Computed values

Q: What does r²SCAN-D4/SMD//B3LYP-D4 give for the H2SO5-induced oxidation in water of the Si–Ge linkage in a Si(GeH3)3–GeH3 cluster representing SiGe (3 extra explicit H2O, preassociated etchant at 1 mol/L, concerted oxidation) (remark: this method missed its lab check; ωB97M-V's barriers for Ge and SiGe are far above those from measured etch rates)?
A: The activation free energy at 25 °C (largest rise from the reactants or any earlier minimum) is 85.8 kJ/mol and the log10(k_Eyring/s⁻¹) per bond at 25 °C with 1 mol/L pre-associated etchant is -2.2.

Q: What does r²SCAN on HSE06 geometries give for Ga-site Rh in GaN (charge 0, spin 1, about C3v symmetry, nucleus: N with 3 Ga at 1.92 to 1.95 Å and 1 Rh at 2.07 Å, 2.07 Å from the atom with the most spin, mean of 3 alike) (remark: in a test radical the isotropic part was over 25% off the all-electron value)?
A: The isotropic part of the nitrogen-14 hyperfine tensor is 15.2 MHz and the ¹⁴N anisotropic hyperfine constant b (A∥ = a + 2b) is 3.49 MHz.

Q: What does LAK on r²SCAN geometries give for an O atom (bonded to 2 In and 2 Ga at 1.86 to 2.47 Å) in amorphous In-Ga mixed oxide with a molar In-to-Ga ratio of 1:2 (undefected host, quenched structure no. 5) (remark: such values missed their lab check; a learned potential made the glass)?
A: The ¹⁷O NMR quadrupolar coupling parameter C_Q is 3.30 MHz.

Q: What does HSE06 + transition-state theory with a kT/h prefactor give for the Si DB (back-bond neighbors: 1 Ge, 1 O, 1 Si) near the SiO2/strained Si0.5Ge0.5(001) interface (in-plane lattice constant of Si) (0.7 Å into the Si0.5Ge0.5 from interface 2, total charge 0, reaction: Si-H + H2O → Si-OH + H2) (remark: one path at one site in one model; the bonds that change differ from those named; an end point may not be fully relaxed; not checked against measurements)?
A: The base-10 logarithm of the zero-point-corrected forward rate in s⁻¹ at 125 °C is -5.9, the base-10 logarithm of the zero-point-corrected forward rate in s⁻¹ at 400 °C is 2.0, the log10 of the ZPE-corrected reverse rate constant in s⁻¹ at 125 °C is -5.6 and the log10 of the ZPE-corrected reverse rate constant in s⁻¹ at 400 °C is 2.2.

Q: What does PBE0-D3(BJ)/SMD//B3LYP-D4 give for the HF-induced Si-Si cleavage of the SiGe model cluster SiF3-Si(SiH3)2GeH3 in water (3 added explicit waters, c(etchant) = 1 mol/L, along the associative path) (remark: this method missed its lab check)?
A: The Gibbs free energy of the reactant complex relative to the separated reactants at 25 °C is 31.9 kJ/mol, the G_rel of the 1st intermediate (adduct, T = 25 °C, referenced to separated reactants) is 9.1 kJ/mol, the relative free energy of TS2 at 25 °C (Si-O bond formation, separated reactants taken as zero) is 55.0 kJ/mol, the ΔG(IM2) relative to isolated reactants (adduct, T = 25 °C) is 40.8 kJ/mol, the Gibbs energy of the third transition state relative to the separated reactants (Si-Si breaks and H transfer, 25 °C) is 97.3 kJ/mol and the Gibbs free energy change from the separated reactants to the product complex at 25 °C is -60.5 kJ/mol.

Task: estimate the r²SCAN result for Cr hopping between interstitial positions in zinc-blende BN (path: the lowest for long-range travel, charge +2) (remark: not checked against measurements).
Answer: lowest eigenvalue of the saddle-point elastic dipole tensor relative to the orientation-averaged ground state (positive for lattice expansion) -18.6 eV, intermediate principal value of the saddle-point elastic dipole tensor relative to the orientation-averaged ground state (positive = expansive) 6.2 eV and ΔP_max, largest principal elastic dipole of the transition state after subtracting the orientation-averaged ground-state dipole (positive for dilatation of the crystal) 24.6 eV

Task: estimate the r²SCAN ΔSCF on r²SCAN+rVV10 geometries result for a surface O atom (bonded to H and 2 Al, and to Al of the adsorbate; donating 2 H bonds to O; 0.1 Å above the adsorbate-free surface's top heavy atom) beside the adsorbed product of the step O-AlMe(OiPr)* + H2O2 → O-Al(OMe)(OiPr)* + H2O (earlier: AlMe2(OiPr) monomer binds at O-H and loses Me as CH4) on hydroxylated α-Al2O3(0001) (15.3 bridging OH/nm²) (coverage 0.73 × 10¹⁴ cm⁻²) (remark: its lab check passed, but had no case like this; the product may have lower forms).
Answer: O 1s binding energy (referenced to the vacuum level of the adsorbate-free surface, calibrated to one measured line) 536.21 eV, O 1s BE shift from the substrate signal 1.97 eV, initial-state term of ΔEB(O 1s) relative to the substrate line 1.37 eV and O 1s final-state shift vs. the substrate line 0.60 eV

Task: estimate the r²SCAN+rVV10 result for the reaction O-AlMeCl* + OH → O-AlCl(OH)* + Me (ligand's substitution by a radical; following O-H* + AlMe2Cl → O-AlMeCl* + CH4; the grafted Al is bonded to one O and one OH of the surface) on hydroxylated α-cristobalite SiO2(101) with 4.9 single silanols per nm² (lateral cell area of 1.63 nm²) (remark: the saddle may be that of another motion; the surface has already gained unpaired spins).
Answer: zero-point energy correction to the activation energy from the adsorbed state 0.04 eV

Q: What does binary-encounter-Bethe (BEB) theory on G0W0 levels//ωB97X-D3(BJ) give for gaseous RhCl2 (name: rhodium dichloride) (remark: not checked against measurements)?
A: The ⟨σ_ion v⟩ for Maxwellian electrons at kT_e = 2 eV is 2.8e-16 m³/s, the ⟨σ_ion v⟩ for Maxwellian electrons at kT_e = 3 eV is 2.6e-15 m³/s, the ⟨σ_ion v⟩ for Maxwellian electrons at kT_e = 5 eV is 1.8e-14 m³/s and the ⟨σ_ion v⟩ for Maxwellian electrons at kT_e = 10 eV is 9.1e-14 m³/s.

Q: What does RPBE//rev-vdW-DF2 give for the reaction Si3H8* → SiH3SiH2* + SiH3* on the Co/Si termination of CoSi(100) precovered by acac at 2.6 per nm² (1.56 nm² cell, acac: acetylacetonate) (remark: not checked against measurements; an adsorbate has partly split; it may split as it lands)?
A: The surface reaction energy ΔE, each adsorbate in its own cell is 0.25 eV.

Q: What does r²SCAN give for a Zn atom (bonded to 4 O and 1 H; to 4 O without the defect; 1.83 Å from the defect) at interstitial H (charge -1; as H on metal; nearest metals Zn at 1.7 Å, Zn at 1.8 Å, Zn at 2.8 Å, Zn at 3.1 Å and In at 3.5 Å) in amorphous In-Zn mixed oxide with a molar In-to-Zn ratio of 1:1 (remark: such values missed their lab check; a learned potential made the glass; usually not the lowest form at this charge)?
A: The ⁶⁷Zn NMR quadrupolar coupling parameter C_Q is -5.4 MHz and the quadrupole asymmetry parameter η is 0.40.

Q: What does LAK on r²SCAN geometries give for an H atom (neighbours Ga at 1.61 Å (which has 3 O); nearest O at 2.77 and 2.77 Å) at an O vacancy holding one H (charge 0; as H on metal; the missing O was bonded to 2 In and 1 Ga; nearest metals Ga at 1.9 Å, In at 2.3 Å, In at 2.4 Å, In at 2.9 Å and Ga at 3.2 Å) in amorphous InGaZnO4 of low density (5.24 g/cm³) (remark: not checked against measurements; a learned potential made the glass; this form is never the stable one in HSE06)?
A: The Fermi contact term of the ¹H hyperfine interaction is 42.6 MHz, the smallest-magnitude principal value of the ¹H hyperfine tensor is 38.6 MHz, the principal ¹H hyperfine coupling constant of intermediate magnitude is 39.9 MHz and the ¹H HFCC (largest-magnitude principal component) is 49.4 MHz.

Q: What does r²SCAN+rVV10 give for the etch step (*Ge)(*GeH)2Ge• + PF5(g) → (*Ge)(*GeH)2GeF + PF4(g) (the dangling bond taking F from PF5) on Ge(110), with one H on each top Ge atom (1.36 nm² cell)?
A: The ZPE correction to the transition-state energy relative to the separated reactants is -0.05 eV and the vibrational zero-point energy of the separated products relative to that of the separated reactants is -0.07 eV.

Q: What does HSE give for As replacing Ga near the interface of Al2O3 on As-terminated GaAs(001) (2.5 Å into the GaAs from interface 2, lower As-terminated (001) GaAs surface against Al2O3, 4 As nearest neighbours) (remark: one site in one model; a metastable level; this method missed its lab check)?
A: The vertical charge transition level above the GaAs VBM (charge +2 → +1) is 0.43 eV, the lattice relaxation energy following the vertical +2 → +1 transition is 0.31 eV, the vertical charge transition level above the GaAs VBM (charge +1 → +2) is -0.16 eV, the lattice relaxation energy following the vertical +1 → +2 transition is 0.28 eV and the ΔQ between the relaxed geometries of charge states +2 and +1 is 4.3 amu^½ Å.

Q: What does LAK ΔSCF on r²SCAN geometries give for an added F atom (bonded to 1 Zr at 2.16 Å and 3 Ti at 2.20 to 2.24 Å; 1.1 Å outside the electrode's outer plane that the polarization points towards) at interstitial F (1.1 Å outside the electrode's outer plane that the polarization points towards) in a stack of TiN(111)–Hf0.5Zr0.5O2–TiN(111) sandwich structure with Hf0.5Zr0.5O2 in the orthorhombic phase (remark: atoms' shifts narrowly missed their lab check; one small model of the interface; the stack's own moments are left out; the oxide's binding energies are probably too high)?
A: The F 1s BE (vs. EF, calibrated to one measured line) is 687.24 eV.

Task: estimate the r²SCAN result for interstitial C at the metastable form of the coincidence interface of C54 TiSi2(001) with N-terminated TiN(111) (one solute per 1.38 nm² of interface, 7:19 surface-cell match, rotation angle 4.2°, TiN under -3.1% and -3.6% in-plane strain, a shortest, c longest) (remark: not checked against measurements; an idealized interface, with no sites tried inside the TiN; the clean interface may be only metastable; on the faces it's nearly two separate defects; the fracture surfaces are metastable; the host has moments that may be an artifact; the conductor would break within itself first).
Answer: free-surface segregation energy from an interstitial site in bulk TiSi2 (negative if bound), solute on the TiSi2 fracture surface -3.46 eV